DFT results

| Crystal | Case | Theory | Remark | Result |
|---|---|---|---|---|
| AlCl adsorbed on Cu(111) | - | RPBE//rev-vdW-DF2 | the same calculation in rev-vdW-DF2 missed its lab check | chemisorption or physisorption energy (negative if bound) -1.77 eV; formation energy relative to Al(s), HCl(g) and H2(g) -1.43 eV |
| Al(Me-amd)(CH3)2 adsorbed on Ru(10-15) | Me-amd: N,N'-dimethylacetamidinate | rev-vdW-DF2 | this method missed its lab check; some starts fell apart, so it may be short-lived | chemisorption or physisorption energy (negative if bound) -3.06 eV; formation energy w.r.t. Al(s) + CH4(g) + NH3(g) + H2(g) 1.53 eV |
| 2,2,6,6-tetramethyl-3,5-heptanedione (enol) adsorbed on amorphous SiO2 with 4.1 Si-CH3 per nm² | not dissociated, surface concentration 0.34E14 cm-2 | r²SCAN+rVV10 | not checked against measurements; one small patch, and a learned potential made the glass; at best metastable, as a reacted form is lower in r2SCAN+rVV10 | E_slab+ads − E_slab − E_ads,free -0.71 eV |
| EtCpH adsorbed on Co/Si-terminated CoSi2(110) | EtCpH: 1-ethylcyclopentadiene | RPBE//rev-vdW-DF2 | the same calculation in rev-vdW-DF2 missed its lab check | chemisorption or physisorption energy (negative if bound) 0.16 eV; formation energy with CH4(g) and H2(g) as reference states 8.11 eV |
| TiCl4 adsorbed on bare wurtzite ZnO(10-10) | coverage 0.75 per nm², intact | RPA+rSE@PBEsol//r²SCAN+rVV10 | not checked against measurements; at best metastable, as a reacted form is lower in r2SCAN+rVV10 | E_slab+ads − E_slab − E_ads,free -3.63 eV |
| NF3 adsorbed on amorphous Si3N4 with 4.3 NH2 and 4.3 NH per nm² | coverage 0.86 per nm², intact | rev-vdW-DF2//r²SCAN+rVV10 | not checked against measurements; one small patch, and a learned potential made the glass; the surface is metastable, as it has a lower form; at best metastable, as a reacted form is lower in r2SCAN+rVV10 | E_slab+ads − E_slab − E_ads,free -0.21 eV |
| atomic F adsorbed on Rh(111) precovered with 11.9 O per nm² | 1.01 nm² cell | RPBE//rev-vdW-DF2 | the same calculation in rev-vdW-DF2 missed its lab check on clean surfaces | chemisorption or physisorption energy (negative if bound) -2.80 eV; ΔΔE_ads vs. clean surface (positive = weaker binding) 0.42 eV |
| MoOF4 adsorbed on Mo(110) with an H precoverage of 10.7 nm⁻² | 1.12 nm² of surface per periodic cell | r²SCAN+rVV10//rev-vdW-DF2 | the same calculation in rev-vdW-DF2 missed its lab check on clean surfaces | chemisorption or physisorption energy (negative if bound) -3.48 eV |